DFT results

According to rev-vdW-DF2, CH3N(C)CH2C* on Ni(111) has a shortest C–Ni bond length between adsorbate and surface of 1.82 angstrom, a d(C–C) in the adsorbate of 1.51 angstrom and a longest C-N bond length in the adsorbate of 1.47 angstrom.
According to rev-vdW-DF2, Cp adsorbed on Al/Ni-terminated NiAl(110) has a shortest C–Ni bond length between adsorbate and surface of 2.16 angstrom, a shortest C–Al bond length between adsorbate and surface of 2.15 angstrom and a longest C–C bond in the adsorbed species of 1.48 angstrom.